DFT results

clean Al(111), reaction Pt(MeCp)Me3 → Pt(MeCp)Me2* + Me* (dissociative adsorption), 1.10 nm² surface cell | r2SCAN+rVV10 | difference in zero-point energy between the transition state and the adsorbed state -0.04 eV | zero-point vibrational energy (ZPVE) correction to the TS energy, relative to the separated reactants -0.08 eV | ΔZPE_ads before reaction -0.04 eV
initially bare Ge(100), with buckled dimers (p(2×2)), then modified (added O: 0.8 per nm²), recoil ejection of GeO from the surface, kick along the outward normal to the group GeO as a whole with ligands that it shared with its neighbours, which has 2 Ge-Ge and 1 O-Ge bonds to the surface and whose Ge lies 0.07 Å below the highest atom, 1.28 nm² cell at 0 K, one trajectory after a recoil of 5.461 eV | r2SCAN molecular dynamics | magnetic moment summed over the atomic spheres of the GeO at 201.34 fs 0.00 μ_B
slab of Si<sub>0.5</sub>Ge<sub>0.5</sub>(100)-(2×1) with one Cl at each end of every surface dimer, one impact of a neutral 25 eV Ar atom, polar angle 0°, aim 0.1 Å from highest Si, trajectory clearing Cl at 1.9 Å above the top by 0.64 Å and Si at the top by 0.10 Å, T<sub>slab</sub> = 0 K | r2SCAN molecular dynamics (remark: one trajectory, not a mean) | peak recoil kinetic energy of any single Cl atom in the slab 15.19 eV
reaction Ru(CH2CHCHCH2)(PhEt)* → Ru(PhEt)* + CH2CHCHCH2* on Ru(10-15) precovered with 11.8 H per nm², 1.69 nm² cell, PhEt: ethylbenzene | harmonic transition-state theory on r2SCAN+rVV10//rev-vdW-DF2 (remark: the same calculation in rev-vdW-DF2 missed its lab check on clean surfaces' barriers; may be too fast, as any rise to the separated fragments isn't counted) | log10(reaction probability per collision from the gas) at 300 °C, site blocking by the layer ignored 0.0